First-principles data

| formula | space group | case | functional | remark | result |
|---|---|---|---|---|---|
| isolated Al adatom at a close-packed step edge of Ta(110) | - | - | RPBE | the same calculation in r2SCAN+rVV10 missed its lab check on metal adatoms | adsorption energy at the step foot, relative to the free atom (negative = bound) -4.016 eV |
| InP | F-43m | PKA on the P sublattice, single 10.9 eV recoil event, 4 In nearest neighbours, 144-atom supercell at 0 K, initial velocity ~3° from [100] and 52° from the vector to one of those neighbours, aimed to miss the In atom 4.5 Å ahead by 1.9 Å | PBEsol on r2SCAN geometries | not checked against measurements | total formation energy of the relaxed residual defects 5.18 eV |
| fluorinated bixbyite Y2O3(111) surface (3.1 bridging F/nm²) | - | C atom (in C5H7O2; bonded to 3 H and C; one of 2 alike) of reacted acetylacetone (enol) (split into C5H7O2 (on Y) and H (on O)), θ = 0.52 nm⁻² | PBEsol ΔSCF on r2SCAN+rVV10 geometries | not checked against measurements; other products may be lower | ΔBE(C 1s) relative to the C bonded to 3 H and C in gaseous acacH, average of 2 such atoms -1.03 eV |
| α-cristobalite SiO2(101) with a single-silanol density of 4.9 nm⁻² | - | band of the O-H stretch of hydrogen-bonded OH bonded to Si (the lower in wavenumber of 2 such; one mode per cell) at the reacting site after the step Hf-O-H* + GaMe3 → Hf-O-GaMe2* + CH4 (earlier: HfCl4 binds at O-H and loses Cl as HCl, then H2O replaces the grafted group's Cl with OH, releasing HCl (three times)), in-plane cell area of 1.6 nm² | r2SCAN+rVV10 | the product may have lower forms | average bond length for the stretching mode 0.998 Å; axial component of the bond's Cartesian interatomic force constant 33.6 eV/Å²; length of the H···O hydrogen bond 1.65 Å |
| Si(100)-(2×1), with one Cl on each dimer atom | - | etch step (*Si)2(*SiCl)SiCl + FNO(g) → (*Si)(*SiCl)SiClF + *Si(NO) (FNO breaking the Si-Si back bond), 1.18 nm² cell | RPBE//r2SCAN+rVV10 | not checked against measurements | adsorption energy ΔE_ads of the unreacted species (more negative = more strongly bound) 0.59 eV |
| amorphous InGaZnO4 of low density (4.75 g/cm³) | - | O atom (neighbours Zn at 2.08 Å (which has 4 O), In at 2.08 Å (5 O), In at 2.12 Å (4 O), Ga at 2.12 Å (5 O)), defect-free, quenched sample 6, 1 eV broadening, energy scale calibrated to ZnO's measured peak | r2SCAN with a full core hole | not checked against measurements; a learned potential made the glass | O K-edge σ_abs at peak 1 of 4 0.88 Mb; O K-edge absorption cross section at the 2nd of 4 peaks 0.79 Mb; oxygen K-edge X-ray absorption cross section at peak 3 of 4 0.46 Mb; oxygen K-edge X-ray absorption cross section at peak 4 of 4 0.37 Mb |
| H elimination from adsorbed SiHBr to adsorbed SiBr on Si-terminated ZrSi2(021) (lattice axes c < a < b) | - | - | harmonic transition-state theory on rev-vdW-DF2 | this method missed its lab check on barriers | log10(kf/s⁻¹) at 200 °C 10.6; log10(kf/s⁻¹) at 300 °C 11.0; log10(kf/s⁻¹) at 400 °C 11.3; log10 of the reverse rate coefficient in s⁻¹ per surface site at 300 °C, for unit coverages of the reacting species 5.4 |
| short-circuited TiN(111)/Hf0.5Zr0.5O2(001)/TiN(111) capacitor with a polar Pca2_1 film and Ti-terminated electrodes | - | 8 cation planes thick, ordered alloy, rock-salt TiN strained to fit the film, single domain, polarization counted from cubic fluorite, with Ge in place of all the outermost cations at its top interface, polarized toward the top interface | LDA on r2SCAN+rVV10 geometries | not checked against measurements; an interface reacted | electric field in the film perpendicular to the interfaces (positive in the polarisation direction) 4.0 MV/cm |
| Re_2 cluster on 1L-MoSe2 | - | lowest-energy 2D structure, lying flat | r2SCAN+rVV10 | the flat form isn't level | shortest Re-Re bond length in the cluster 2.14 Å; shortest interatomic distance to Se in the surface 2.42 Å; overall charge state of the cluster from Bader charge analysis 0.55 e; Σm_Hirshfeld over the cluster atoms (spin only) 0.5 μB; energy to detach the cluster from the support with its shape held frozen (positive if bound) 1.90 eV |
| InF3(01-12) | - | ligand transfer F* + AlCl3 → Cl* + AlFCl2, which hands Cl to a top In atom (originally bonded to 6 F), 1.17 nm² cell | r2SCAN+rVV10 | - | Bader atomic charge of the reacting fluorine atom in the transition-state structure -0.86 e; Bader atomic charge of the reacting aluminum atom in the transition-state structure 2.54 e; Bader atomic charge of the reacting chlorine atom in the transition-state structure -0.61 e |
| orthorhombic (Pca2_1) Hf0.5Zr0.5O2(001) ferroelectric capacitor with W(110) electrodes at zero bias | - | 8 cation planes thick, ordered alloy, bcc W strained to fit the film, abrupt single-domain model, polarization counted from cubic fluorite, with Sr in place of all the outermost cations and 1 O removed for each outermost cation at its top interface, polarized toward the top interface, planes counted from the interface that the polarization points away from | r2SCAN+rVV10 | not checked against measurements; the film became distorted at an interface | g(EF) for cation layer 7 0.0045 per eV per cation; g(EF) for cation layer 8 0.045 per eV per cation |
| aqueous cleavage of the Si-O bond of Si(OSiH3)2(SiH3)-OSiH3 (a cluster model of silicon's native oxide) by H3PO4 | - | 3 extra explicit H2O, [etchant] = 1 M, associative pathway | PBE0-D3(BJ)/SMD//B3LYP-D4 | this method missed its lab check; in ωB97M-V/SMD it lies below a neighboring minimum, so is no barrier from that side | ΔG(separated reactants → TS2) for Si–O bond cleavage with transfer of hydrogen at 25 °C 69.7 kJ mol⁻¹ |
| amorphous ternary oxide containing indium and gallium in a mole ratio of 1 to 1 | - | Ga atom (bonded to 5 O at 1.94 to 2.03 Å), quenched, defect-free, sample ID 8 | r2SCAN with semicore states | such values missed their lab check; a learned potential made the glass | ⁷¹Ga C_Q 22.0 MHz |
| bare β-Mo2N-type tetragonal W2N(001) | - | ordered monolayer of the carboxylic acid C9H18O2 (R-COOH → RCOO* + ½ H2, R = octyl), surface density 5.46 molecules per nm², 1 in each cell | BEEF-vdW on rev-vdW-DF2 geometries | not checked against measurements | surface work function prior to functionalisation 4.18 eV |
| the aqueous cleavage of the Al-N bond of Al(OH)2(H2O)-NHAl(OH)2(H2O) (a cluster model of AlN) by H2O2 (keeping its O-O bond) | - | 3 further explicit waters, etchant at 1 mol/L, a path on which the metal first binds the new group | ωB97M-V/C-PCM//B3LYP-D4 | this method missed its lab check; the change with temperature is unreliable; the metal has fewer neighbors than in many solids, so may react far more easily than its film; the metal may hold too few waters; ωB97M-V's barriers on metals are below measured ones; forms with a further bridge, which can be much lower, were left out | log10 of the per-bond transition state theory rate in s⁻¹ at 80 °C in 1 M etchant 3.6 |
| diffusion of the pair of substitutional Ru and a vacancy on Ni sites along the (011) twin boundary in MnP-type NiSi | - | - | RPBE | not checked against measurements | migration energy barrier in the [100] direction 2.39 eV; migration energy barrier in the [01-1] direction 2.39 eV; excess migration barrier over bulk for the easiest direction -0.24 eV; migration barrier in the easiest direction minus the bulk's, plus the segregation energy -0.51 eV |
| C occupying one Si site near the interface between (0001)-oriented 4H-SiC and its Al2O3 overlayer | - | 3.4 Å inside 4H-SiC from interface 1, where its Si face (0001) meets Al2O3, site bonded to 4 C | HSE06 | one site in one model; one charge is only metastable; this method missed its lab check; includes rebonding | vertical +1 → 0 trap level referenced to the VBM of 4H-SiC 1.37 eV; lattice relaxation energy following the vertical +1 → 0 transition 1.69 eV; mass-weighted structural difference between the equilibrium geometries in charge states +1 and 0 3.1 amu^½ Å |
| β-Ga2O3:Ta (C2/m) with [Ta] = 3.2×10²¹ cm⁻³ (8.33% of the Ga sites) | - | uncharged dopants in a regular array, each next to 6 oxygen atoms, r2SCAN lattice as before doping, mirror-only site symmetry, SOC ignored | HSE06 on r2SCAN geometries | not checked against measurements; dopant states pin the Fermi level, so the carrier count is an estimate | height of the Fermi level above the conduction band bottom for rigid-band doping of the pure crystal to the same free-electron density 1.553 eV; density of states at EF with the host bands unperturbed and EF shifted to give the same electron concentration 2.6e+21 per eV per cm³ |
| initially bare MgO(100), with O replaced by 2 F at 5.7 per nm² | - | recoil ejection of Mg from the surface, Mg launched straight out along the surface normal, 1×Mg-O + 4×Mg-F bonds, 0.16 Å under the highest atom, A = 1.41 nm², T = 0 K | r2SCAN | not checked against measurements | neutral Mg removal energy at frozen geometry 11.97 eV |
| A-La2O3 | - | palladium diffusing interstitially, path: the lowest for long-range travel within one plane, charge 0 | HSE06 | a rival form or path lies close; not checked against measurements | migration volume (positive if pressure raises the barrier) -4.3 Å^3; dE_m/dε for in-plane biaxial strain, (001) plane (ε > 0 in tension) 23 meV/%; minimum strain derivative of the migration barrier over orientations, uniaxial stress along [100] (tensile strain positive) -15 meV/%; upper limit over orientations of the slope of hopping barrier versus tensile strain, uniaxial loading along [100] 41 meV/% |
| monoclinic HfO2 | P21/c | Ca on Hf's site next to W on Hf's site, charge -1, spin 1/2, about C1 symmetry, nucleus: Hf with 7 O at 2.04 to 2.23 Å, 3.41 Å from the atom with the most spin | HSE06 | hardly checked against measurements for such a metal; the isotropic part lacks core polarization | ¹⁷⁷Hf Fermi contact hyperfine interaction 24.9 MHz; ¹⁷⁷Hf dipolar HFC A_dip (A∥ = A_iso + 2A_dip) 0.81 MHz |
| anatase TiO2 | - | silver interstitial defect (Ag_i), lowest-energy state along the hop path | r2SCAN | the supercell may bias an open shell's anisotropy; not checked against measurements | lowest diagonal component of the elastic dipole tensor in its principal axes, for charge state +2 and a Fermi level at the valence band edge (positive if it swells the crystal) 11.1 eV; middle eigenvalue of the elastic dipole tensor, charge state +2, EF at the valence band maximum (positive for lattice expansion) 17.4 eV; highest principal component of the elastic dipole tensor, P_max (charge state +2, Fermi level at the valence band maximum, positive for expansion of the host) 17.4 eV |
| amorphous In-Ga-Zn oxide (In:Ga:Zn = 5:1:6) | - | O atom (bonded to 2 In and 2 Zn; 3.49 Å from the defect) at interstitial H (charge +1; as a hydroxyl; nearest metals In at 2.6 Å, In at 2.6 Å, Zn at 2.7 Å, Zn at 2.7 Å and In at 3.0 Å) | r2SCAN | such values missed their lab check; a learned potential made the glass | nuclear quadrupole coupling constant C_Q of ¹⁷O -2.86 MHz; EFG asymmetry parameter η 0.45 |
| CH3 adsorbed on Ir(111) precovered with 9.7 O per nm² | - | 1.03 nm² cell | rev-vdW-DF2 | this method missed its lab check on clean surfaces; the layer rearranges into a higher form than its reference, and a lower one may exist; the search may have missed a lower arrangement of the layer | energy of adsorption (negative = exothermic) -1.91 eV; change in adsorption energy relative to the clean surface (positive = weaker binding) 0.31 eV |